Calculated properties

MACE-MPA-0 (machine-learned potential) run on monoclinic Ca2PtRhSi2 (P2_1/m) (remark: doubtful: it relaxed to a cell whose proportions differ from the given one's by over 8%) finished: E_form = -0.83 eV atom⁻¹
DFT (PBEsol) run on orthorhombic Mg2CoRhSi (Pmc2_1) finished: E_form = -0.45 eV atom⁻¹
hybrid DFT (HSE06) run on orthorhombic Nb3B4 (Immm) (remark: doubtful: it includes the strain energy of another functional's geometry) finished: E_form = -0.91 eV atom⁻¹
PET-OMat-S (machine-learned potential) run on monoclinic HfZr2Fe2Co7 (C2) finished: E_form = -0.26 eV atom⁻¹
MACE-MPA-0 (machine-learned potential) run on tetragonal Ta2Cr (I4/mmm) finished: E_form = -0.02 eV atom⁻¹
rVV10 run on CoPtSe4 (P2/m) finished: E_form = -0.31 eV atom⁻¹
hybrid DFT (HSE06) run on hexagonal Cu5Si (P-62m) (remark: doubtful: it includes the strain energy of another functional's geometry) finished: E_form = -0.04 eV atom⁻¹
BEEF-vdW run on monoclinic Pd3Cu7 (C2/m) (remark: doubtful: it includes the strain energy of another functional's geometry) finished: E_form = -0.08 eV atom⁻¹
DFT (r2SCAN) run on tetragonal TaPtNiCu (I-4m2) finished: E_form = -0.42 eV atom⁻¹
r2SCAN+SOC run on rhombohedral Sc2BiS (R-3m) finished: E_form = -1.41 eV atom⁻¹
MACE-MPA-0 (machine-learned potential) run on monoclinic Zr3TaSe7Te (Cm) (remark: doubtful: it includes the strain energy of another functional's geometry) finished: E_form = -1.13 eV atom⁻¹
optB88-vdW run on monoclinic La2GaAl2Si3 (Pm) (remark: doubtful: it includes the strain energy of another functional's geometry) finished: E_form = -0.46 eV atom⁻¹